{"compound": "PbIn2Cl2Br2", "space_group": "C2/m, no. 12", "method": "MS1", "hole mass (harmonic mean over directions) [m_e]": 0.646}